When Ni₃In₂Ga in No. 191 is calculated with r²SCAN+rVV10, the ΔE_f is -0.24 eV per atom.
When CeCo₁₂B₆ in No. 166 is calculated with r²SCAN, the maximum magnetic moment on an individual atom is 1.36 μ_B, the magnetic polarization J is 0.55 T and the magnitude of the spin polarization at the Fermi level is 20 %. As measured, it has a saturation moment per atom of 0.284 μB (4 K, at 2 T).
We ran HSE on Hf7O10F8 in P2/m and found that its calculated minimum vertical gap between the valence and conduction bands is 5.73 eV, its calculated energy gap including spin-orbit interaction is 5.64 eV, its density is 7.56 g/cm3 and its signed distance to the hull of all other phases (positive above) is 38 meV per atom.
When YAgAl₂ in No. 166 is calculated with anisotropic Eliashberg theory in PBEsol, the critical temperature within the anisotropic Migdal–Eliashberg formalism is 0.5 K.
We ran r²SCAN on Ru₂Ir₇C in No. 160 and found that its calculated E_gap is 0.00 eV.
We ran r²SCAN on CaPb₂PdO₆ in No. 65 and found that its V/N is 13.9 Å³ per atom.
When NaRh₂P₂ in No. 139 (element: Rh) is calculated with r²SCAN, with a core hole, the mean Rh 3d5/2 BE (with core hole) is 308.10 eV and the range of Rh 3d5/2 core-level binding energies across sites is 0.00 eV.
We ran r²SCAN+rVV10 on shcherbinaite (V₂O₅) and found that its dn_avg/dP is 36.09 10⁻³ per GPa, its stress-optical constant C_max is 24.97 per TPa, its maximum acousto-optic figure of merit M_2 for longitudinal waves is 105 10⁻¹⁵ s³/kg and its maximum Brillouin figure of merit n⁷p²/(ρv) is 1597 10⁻⁹ m² s/kg.
When C₂H in No. 166 is calculated with HSE06+D3, the V/N is 6.0 Å³ per atom.
We ran r²SCAN+rVV10 on In₂TiOF₄ in No. 62 and found that its net magnetic moment μ is 0.00 μB/atom.
We ran linear response in r²SCAN on Ti2CuN in P63/mmc and found that its λ_ep is 0.37.
We ran r²SCAN+rVV10 on AsOBr in C2 and found that its density is 4.02 g/cm3, its signed distance to the hull of all other phases (positive above) is 1 meV per atom and its cohesive energy is 3.40 eV per atom.